Q: What does r²SCAN+SOC give for C$_{14}$H$_6$CuN$_7$ (space group C222$_1$, orthorhombic)?
A: The VB spin splitting is 11 meV and the CB spin splitting is 0.00 meV.

Task: estimate the r²SCAN+SOC result for C$_{14}$H$_{11}$NO$_3$ (space group P2$_1$, monoclinic).
Answer: VB spin splitting 0.00 meV and CB spin splitting 0.00 meV

Q: What does r²SCAN+SOC give for r-boron monosulfide?
A: The VB spin splitting is 0.00 meV, the valence-band spin-splitting strength α$_v$ is 0.00 eV Å, the CB spin splitting is 0.00 meV and the conduction band spin splitting parameter α$_c$ is 0.00 eV Å.

Task: estimate the r²SCAN+SOC result for AlLiMg$_2$S$_4$ (space group Pmn2$_1$, orthorhombic).
Answer: VB spin splitting 0.00 meV, valence-band spin-splitting strength α$_v$ 0.09 eV Å and CB spin splitting 0.00 meV

Q: What does r²SCAN+SOC give for C$_{24}$H$_{16}$Cl$_4$Cu$_2$FeN$_8$ (space group P$\bar{1}$, triclinic)?
A: The VB spin splitting is 0.00 meV, the valence-band spin-splitting strength α$_v$ is 0.00 eV Å, the CB spin splitting is 0.00 meV and the conduction band spin splitting parameter α$_c$ is 0.00 eV Å.

Task: estimate the r²SCAN+SOC result for BiNa$_2$O$_6$Pa (space group R3, rhombohedral).
Answer: VB spin splitting 13 meV, valence-band spin-splitting strength α$_v$ 0.17 eV Å, CB spin splitting 4 meV and conduction band spin splitting parameter α$_c$ 0.09 eV Å

Task: estimate the r²SCAN+SOC result for Ba4PbTi3O12 (space group Im-3m).
Answer: VB spin splitting 0.00 meV, valence-band spin-splitting strength α$_v$ 0.00 eV Å, CB spin splitting 0.00 meV and conduction band spin splitting parameter α$_c$ 0.00 eV Å

Task: estimate the r²SCAN+SOC result for BeTe$_2$Zn (space group Cm, monoclinic).
Answer: VB spin splitting 0.00 meV, valence-band spin-splitting strength α$_v$ 0.22 eV Å and CB spin splitting 14 meV

Task: estimate the r²SCAN+SOC result for C$_4$H$_5$O$_3$F$_3$ (space group P$\bar{1}$, triclinic).
Answer: VB spin splitting 0.00 meV, valence-band spin-splitting strength α$_v$ 0.00 eV Å, CB spin splitting 0.00 meV and conduction band spin splitting parameter α$_c$ 0.00 eV Å

Task: estimate the r²SCAN+SOC result for NaCaAlH6 (space group F-43m).
Answer: VB spin splitting 0.00 meV and CB spin splitting 0.00 meV

Q: What does r²SCAN+SOC give for Ba$_2$CrO$_5$ (space group I4mm, tetragonal)?
A: The VB spin splitting is 0.00 meV and the CB spin splitting is 0.00 meV.

Q: What does r²SCAN+SOC give for AuCeRbSe$_3$ (space group Cmcm, orthorhombic)?
A: The VB spin splitting is 0.00 meV, the valence-band spin-splitting strength α$_v$ is 0.00 eV Å, the CB spin splitting is 0.00 meV and the conduction band spin splitting parameter α$_c$ is 0.00 eV Å.

Task: estimate the r²SCAN+SOC result for C$_2$H$_5$NS (space group P2$_1$/c, monoclinic).
Answer: VB spin splitting 0.00 meV, valence-band spin-splitting strength α$_v$ 0.00 eV Å, CB spin splitting 0.00 meV and conduction band spin splitting parameter α$_c$ 0.00 eV Å

Task: estimate the r²SCAN+SOC result for P$_2$S$_8$SrTh (space group P4$_2$/mbc, tetragonal).
Answer: VB spin splitting 0.00 meV, valence-band spin-splitting strength α$_v$ 0.00 eV Å, CB spin splitting 0.00 meV and conduction band spin splitting parameter α$_c$ 0.00 eV Å

Task: estimate the r²SCAN+SOC result for BaFeH$_8$Mg$_2$ (space group P$\bar{3}$m1, trigonal).
Answer: VB spin splitting 0.00 meV, valence-band spin-splitting strength α$_v$ 0.00 eV Å, CB spin splitting 0.00 meV and conduction band spin splitting parameter α$_c$ 0.00 eV Å

Q: What does r²SCAN+SOC give for Cl$_8$MgSn$_3$ (space group C222, orthorhombic)?
A: The VB spin splitting is 0.00 meV, the CB spin splitting is 34 meV and the conduction band spin splitting parameter α$_c$ is 0.22 eV Å.